DFT results

indium gallium zinc oxide (R3m, rhombohedral), titanium substituting for zinc (Ti_Zn), ordered host, defect in charge state +2; DFT (PBEsol) (remark: its small supercell probably lowers the symmetry); separation between the titanium atom and each of its 3 nearest oxygen atoms 1.86 angstrom; Ti–O bond-stretching stiffness for each of the 3 O atoms closest to Ti 13.2 eV/Å²; 4th shortest Ti–O interatomic distance 1.87 angstrom; bond-stretching force constant k between Ti and its 4th closest O atom 11.2 eV/Å²; 5th shortest Ti–O interatomic distance 2.31 angstrom; bond-stretching force constant k between Ti and its 5th closest O atom -0.9 eV/Å²
magnesium oxide (Fm-3m, cubic), titanium substituting for magnesium (Ti_Mg), q = +2; hybrid DFT (HSE06); separation between the titanium atom and each of its 6 nearest oxygen atoms 1.98 angstrom; Ti–O bond-stretching stiffness for each of the 6 O atoms closest to Ti 3.2 eV/Å²